Simulation summary

Formula & System & Theory & Remark & Stable charge state at the VBM of Al$_{0.25}$Ga$_{0.75}$N [e] & Thermodynamically stable charge state at E$_{F}$ = E$_{CBM}$ in Al$_{0.25}$Ga$_{0.75}$N [e] \\
\hline
missing oxygen atom with 2 added hydrogen atoms near the Al$_{0.25}$Ga$_{0.75}$N(0001)/Al$_{2}$O$_{3}$ interface & 0.8 Å into amorphous Al$_{2}$O$_{3}$ from interface 1 (Ga face, (0001), of Al$_{0.25}$Ga$_{0.75}$N) & TASK & one site in one model; shallow levels aren't counted; the passivant doesn't stay bonded at the defect; includes a wider rearrangement of the stack; its depth differs with its charge & 4 & 0.00 \\